DFT results

AuNiMg<sub>2</sub> (P4/mmm)
functional: r²SCAN
volume-normalised absorption cross-section of a small spherical particle in water over 400–700 nm: 15 μm²/μm³
volume-normalised absorption cross-section of a small spherical particle in water over 700–1350 nm: 3.8 μm²/μm³

PdNiSc<sub>3</sub> (P2<sub>1</sub>/m)
functional: r²SCAN
volume-normalised absorption cross-section of a small spherical particle in water over 400–700 nm: 19 μm²/μm³
volume-normalised absorption cross-section of a small spherical particle in water over 700–1350 nm: 6.4 μm²/μm³

GaPdSr (P6<sub>3</sub>/mmc)
functional: r²SCAN
volume-normalised absorption cross-section of a small spherical particle in water over 400–700 nm: 35 μm²/μm³
volume-normalised absorption cross-section of a small spherical particle in water over 700–1350 nm: 9.9 μm²/μm³

Sc2CoCuC (P4/mmm)
functional: r²SCAN
volume-normalised absorption cross-section of a small spherical particle in water over 400–700 nm: 17 μm²/μm³
volume-normalised absorption cross-section of a small spherical particle in water over 700–1350 nm: 8.1 μm²/μm³